Computed values

| Formula | Case | Method | Remark | Core-level C 1s binding energy (from the vacuum level of the adsorbate-free surface, calibrated to one measured line) [eV] |
|---|---|---|---|---|
| α-cristobalite SiO2(101) with 4.9 Si-CH3 per nm² | C atom (in CO; bonded to O, and to C and Si of the surface) of reacted CO (turned into C2H3O (with CH3 from the slab, on Si)), coverage 0.61 per nm² | PBEsol ΔSCF on r2SCAN+rVV10 geometries | its lab check passed, but had no case like this; other products may be lower; less sure, as electrons probably drifted into a level that the hole pulls down | 291.84 |